Simulation summary

Compound & Space group & Functional & Result \\
\hline
α-quartz beryllium fluoride & #152 & r2SCAN + spin-orbit coupling & valence-band spin splitting 0.00 meV; conduction-band spin splitting 0.00 meV \\
InS & Immm & r2SCAN + spin-orbit coupling & valence-band spin splitting 0.00 meV; valence-band spin-splitting coefficient α 0.00 eV Å; conduction-band spin splitting 0.00 meV; k-linear conduction-band spin-splitting coefficient 0.00 eV Å \\
CsYIn₂Cl₆ & #146 & r2SCAN + spin-orbit coupling & valence-band spin splitting 0.00 meV; conduction-band spin splitting 63 meV \\
aluminum arsenate (AlAsO₄) & #109 & r2SCAN + spin-orbit coupling & valence-band spin splitting 0.00 meV; conduction-band spin splitting 0.00 meV \\
TlLaTeSe & R3m & r2SCAN + spin-orbit coupling & valence-band spin splitting 0.00 meV; valence-band spin-splitting coefficient α 0.09 eV Å; conduction-band spin splitting 5 meV; k-linear conduction-band spin-splitting coefficient 0.10 eV Å \\
BaSrS₂ & #194 & r2SCAN + spin-orbit coupling & valence-band spin splitting 0.00 meV; valence-band spin-splitting coefficient α 0.00 eV Å; conduction-band spin splitting 0.00 meV; k-linear conduction-band spin-splitting coefficient 0.00 eV Å \\
C₁₁H₁₅FN₂O₅ & #5 & r2SCAN + spin-orbit coupling & valence-band spin splitting 0.00 meV; conduction-band spin splitting 0.00 meV \\
AuAsSe & #14 & r2SCAN + spin-orbit coupling & valence-band spin splitting 0.00 meV; valence-band spin-splitting coefficient α 0.00 eV Å; conduction-band spin splitting 0.00 meV; k-linear conduction-band spin-splitting coefficient 0.00 eV Å \\
C₁₀H₁₁ClO₃ & #9 & r2SCAN + spin-orbit coupling & valence-band spin splitting 0.00 meV; conduction-band spin splitting 0.00 meV \\
Rb₂AcScS₄ & #10 & r2SCAN + spin-orbit coupling & valence-band spin splitting 0.00 meV; valence-band spin-splitting coefficient α 0.00 eV Å; conduction-band spin splitting 0.00 meV; k-linear conduction-band spin-splitting coefficient 0.00 eV Å \\
Sr₂SiSe₄ & #11 & r2SCAN + spin-orbit coupling & valence-band spin splitting 0.00 meV; valence-band spin-splitting coefficient α 0.00 eV Å; conduction-band spin splitting 0.00 meV; k-linear conduction-band spin-splitting coefficient 0.00 eV Å \\
CsRbIn₂Cl₈ & #82 & r2SCAN + spin-orbit coupling & valence-band spin splitting 0.00 meV; conduction-band spin splitting 0.00 meV \\